Calculated properties

compound	space group	system	functional	remark	result
Cd<sub>3</sub>Zn<sub>3</sub>Se<sub>5</sub>Te	P3m1	-	HSE06	-	computed max. energy gap near E<sub>F</sub> 1.383 eV; computed occupied-unoccupied gap 1.383 eV
Ba<sub>2</sub>OHI	C2/m	(100) slab, 6.1 Å thick film	HSE06	-	computed direct band gap 4.082 eV
Li<sub>2</sub>Cu<sub>2</sub>TeO<sub>6</sub>	C2/m	sodium substitutional on lithium (Na<sub>Li</sub>), 1 out of 8	BEEF-vdW	doubtful: it includes the strain energy of another functional's geometry	substitution energy 0.6 eV
Y<sub>4</sub>CSeS<sub>2</sub>	P2/m	boron substitutional on sulfur (B<sub>S</sub>) (site 2 of 2), 1 out of 8	HSE06	-	substitution energy 5.0 eV
MgZn<sub>3</sub>In<sub>4</sub>As<sub>4</sub>Se<sub>4</sub>	R3m	-	CAM-B3LYP	doubtful: it includes the strain energy of another functional's geometry	energy relative to the composition-weighted average of ZnInAsSe and MgInAsSe in their R3m forms 1.726 meV/atom
NiAuSnSb	-	(11-20)-oriented slab, slab thickness of about 10 Å, indexed in the ordered cell, Sn atoms nearest the surface replaced with Ge	PBEsol	-	average nearest-neighbor distance 2.526 angstrom; thickness t measured between outermost atomic centres 8.224 angstrom; first-neighbor distance from a substitutional site to the film's host atoms 2.364 angstrom
AsP<sub>5</sub>	-	tellurium substitutional on phosphorus (Te<sub>P</sub>) (site 2 of 5) in a sheet, 1 out of 25	PBEsol	doubtful	electron work function 4.1 eV
Cs<sub>2</sub>PbZn<sub>2</sub>S<sub>4</sub>	C2/m	(010) slab, 8.1 Å thick film	PBEsol	-	electron affinity (EA) 2.4 eV
Ca<sub>2</sub>PdCuAl<sub>4</sub>	Amm2	(010) slab, 6.2 Å thick film	r2SCAN	-	surface energy per unit area 1.3 J/m²
MgIrGe	P-62m	(10-10) slab, 22.8 Å thick film	r2SCAN	-	average nearest-neighbor distance 2.553 angstrom; slab thickness between the outermost nuclei 21.80 angstrom; minimum atomic pair distance r<sub>min</sub> 2.429 angstrom
MgZnSe2	Cm	-	HSE06	-	computed band-gap energy 2.9 eV
MgPtAs	F-43m	(110) slab, 6.4 Å thick film	r2SCAN	-	average nearest-neighbor distance 2.535 angstrom; slab thickness between the outermost nuclei 4.316 angstrom; minimum atomic pair distance r<sub>min</sub> 2.485 angstrom
Ni<sub>2</sub>Cu<sub>3</sub>In<sub>5</sub>	Cm	-	MACE-MPA-0 (machine-learned potential)	-	V/N 17 A^3/atom
RbKBrI	P4/mmm	tellurium substitutional on iodine (Te<sub>I</sub>), 1 out of 8	PET-OMat-S+D3(BJ) (machine-learned potential)	-	substitution energy 2.5 eV
ScPdNi<sub>2</sub>	P4/mmm	copper substitutional on palladium (Cu<sub>Pd</sub>), 1 out of 8	r2SCAN	doubtful	net spin magnetization integrated over the cell 3.877 μB
Ca<sub>2</sub>Pt<sub>3</sub>CuAl<sub>4</sub>	C222	cadmium substitutional on aluminum (Cd<sub>Al</sub>) (site 1 of 3), 1 out of 12	PBEsol	-	substitution energy 1.2 eV
LiTaIrAl	F-43m	neutral Ir vacancy, 32-atom cell, from the pure elements	HSE06	doubtful: it includes the strain energy of another functional's geometry	E<sub>form</sub> 7.1 eV
BaGd<sub>2</sub>PdO<sub>5</sub>	P4/mbm	(101) slab, 8.7 Å thick film	PBEsol	-	electron affinity (EA) 3.3 eV
tellurium dioxide	C2/c	vanadium substitutional on tellurium, 1 out of 8	rVV10	-	substitution energy -3.2 eV
AuCu	I4<sub>1</sub>/amd	(100) slab, 11.3 Å thick film	r2SCAN	-	average nearest-neighbor distance 2.634 angstrom; slab thickness between the outermost nuclei 9.531 angstrom; minimum atomic pair distance r<sub>min</sub> 2.585 angstrom
Zr<sub>4</sub>TiZn	Cmmm	(100) slab, 10.8 Å thick film	HSE06	-	electron work function 3.6 eV
InCoF<sub>6</sub>	R-3	-	PBEsol	-	average DOS within approximately ±0.4 eV of the Fermi level 0.485 states/eV per atom; spin polarization near E<sub>F</sub> -96.50 %; maximum spin magnetic moment on a single atom 3.086 μB
Ni2B	I4/mcm	Ga substituting for B, 1 in 8	WC	doubtful: it includes the strain energy of another functional's geometry	substitution energy 1.7 eV
Au<sub>2</sub>Al	-	(110)-oriented slab, ≈8-Å-thick layer	PBEsol	-	lattice parameter a 4.249 angstrom; length of lattice vector b 6.009 angstrom; average nearest-neighbor distance 2.565 angstrom; thickness t measured between outermost atomic centres 6.399 angstrom